Simulation summary

formula; case; functional; remark; impurity segregation energy with respect to the substitutional position in bulk Al (negative = attractive) [eV]
Ti-doped Al Σ5 (310)[001] symmetric tilt grain boundary (fcc); one Al atom replaced by solute per 1.01 nm² of GB, 2.4 Å from the boundary plane; r2SCAN; "this method missed its lab check; may depend on the cell's size"; 0.11